crystal, system, theory, remark, Fermi level above the conduction band edge (undoped host with as many electrons in jellium) [eV]
InN (P63mc) with O on 2.78% of the N sites (8.9×10²⁰ cm⁻³), "periodic array of neutral dopants, at the undoped r2SCAN lattice, no spin-orbit coupling", TASK on r2SCAN geometries, not checked against measurements, 1.546